| formula | space group | case | theory | remark | result |
|---|---|---|---|---|---|
| cubic MgLuScIn | F-43m | lattice parameters set to MgLaScIn values | WC | - | density of states N(E) averaged over approximately E_F ± 0.2 eV 0.892 states/eV per atom; mean magnitude of the group velocity on the Fermi surface 3.073 10⁵ m/s |
| rhombohedral CaAu2Al | R-3m | - | WC | - | density of states N(E) averaged over approximately E_F ± 0.2 eV 0.434 states/eV per atom; mean magnitude of the group velocity on the Fermi surface 8.397 10⁵ m/s |
| tetragonal AuIn2 | P4/nmm | - | GGA-PBEsol | - | density of states N(E) averaged over approximately E_F ± 0.2 eV 0.359 states/eV per atom; directionally averaged bare plasma frequency 7.814 eV; free-carrier plasma energy in the ab plane 7.870 eV; Drude plasma frequency for light polarized along c 7.701 eV; orientation-averaged ρλ product 10.02 10⁻¹⁶ Ω m²; ρλ perpendicular to the c-axis 9.961 10⁻¹⁶ Ω m² |
| hexagonal VW3CN3 | P-6m2 | - | r²SCAN | - | density of states N(E) averaged over approximately E_F ± 0.2 eV 0.435 states/eV per atom |
| Au2Ag2Al | I4/mmm | - | GGA-PBEsol | - | density of states N(E) averaged over approximately E_F ± 0.2 eV 0.261 states/eV per atom; polycrystalline shear modulus in the Voigt-Reuss-Hill approximation 22.98 GPa; Hill-averaged Young's modulus 65.25 GPa; elastic constant C11 145.1 GPa; elastic constant C12 130.9 GPa; elastic constant C13 132.0 GPa |
| tetragonal WNi3In2 | P4/mmm | - | AM05 | - | density of states N(E) averaged over approximately E_F ± 0.2 eV 0.687 states/eV per atom |
| orthorhombic BaAgO2 | Cmcm | - | mBEEF | - | density of states N(E) averaged over approximately E_F ± 0.2 eV 0.737 states/eV per atom |
| TiTaCu2 | P2/m | - | HSE | - | density of states N(E) averaged over approximately E_F ± 0.2 eV 0.587 states/eV per atom; mean magnitude of the group velocity on the Fermi surface 4.783 10⁵ m/s |
| tetragonal CaAu2GaGe | I4mm | lattice parameters set to CaRh2GaGe values | SG4 | - | density of states N(E) averaged over approximately E_F ± 0.2 eV 0.406 states/eV per atom |
| SrCaBr2 | R-3m | - | BLYP | doubtful: it relaxed to a cell whose proportions differ from the given one's by over 8% | density of states N(E) averaged over approximately E_F ± 0.2 eV 0.519 states/eV per atom; mean magnitude of the group velocity on the Fermi surface 3.295 10⁵ m/s |
| YNiSi | P4/nmm | - | BEEF-vdW | - | density of states N(E) averaged over approximately E_F ± 0.2 eV 0.917 states/eV per atom |
| Y3Ni2Au | P4/mmm | on the lattice of Y3Ni2Cu | r²SCAN | - | density of states N(E) averaged over approximately E_F ± 0.2 eV 0.677 states/eV per atom |
| tetragonal TaAu3Al2 | P4/mmm | - | DFT-LDA | - | density of states N(E) averaged over approximately E_F ± 0.2 eV 0.327 states/eV per atom |
| tetragonal Ti2Au | I4/mmm | - | GGA-PBEsol | - | density of states N(E) averaged over approximately E_F ± 0.2 eV 0.504 states/eV per atom; mean magnitude of the group velocity on the Fermi surface 3.814 10⁵ m/s; polycrystalline shear modulus in the Voigt-Reuss-Hill approximation 54.50 GPa; Hill-averaged Young's modulus 145.8 GPa; elastic constant C11 224.0 GPa; elastic constant C12 79.55 GPa |
| Mg2Sc2Ni | I4/mmm | -2% biaxial strain in the (001) plane | OFR2 | - | density of states N(E) averaged over approximately E_F ± 0.2 eV 0.549 states/eV per atom; half-trace of the in-plane stress tensor (compression negative) -1.300 GPa |
| rhombohedral RhNiSi4 | R-3m | - | r²SCAN | - | density of states N(E) averaged over approximately E_F ± 0.2 eV 0.165 states/eV per atom; directionally averaged bare plasma frequency 5.134 eV; free-carrier plasma energy in the ab plane 5.327 eV; Drude plasma frequency for light polarized along c 4.724 eV; orientation-averaged ρλ product 17.97 10⁻¹⁶ Ω m²; ρλ perpendicular to the c-axis 16.60 10⁻¹⁶ Ω m² |